| formula | functional | remark | result |
|---|---|---|---|
| gas-phase reaction Mg(OtBu)2 + NH3 → Mg(NH2)(OtBu) + tBuOH | transition-state theory on r2SCAN-D4//PBE0-D3(BJ) | not checked against measurements; the saddle lies below the separated products; the reactants first form a complex; the barrier from the reactants' complex may be much higher | decadic logarithm of the rate per molecule (s⁻¹) at T = 200 °C with 100 Pa of the co-reactant 2.6; decadic logarithm of the rate per molecule (s⁻¹) at T = 300 °C with 100 Pa of the co-reactant 3.8; decadic logarithm of the rate per molecule (s⁻¹) at T = 400 °C with 100 Pa of the co-reactant 4.7 |
| gas-phase reaction Sc(OEt)3 + H2O → Sc(OH)(OEt)2 + EtOH | transition-state theory on r2SCAN-D4//PBE0-D3(BJ) | not checked against measurements; the saddle lies below the separated products; the reactants first form a complex; the barrier from the reactants' complex may be much higher | decadic logarithm of the rate per molecule (s⁻¹) at T = 200 °C with 100 Pa of the co-reactant 6.8 |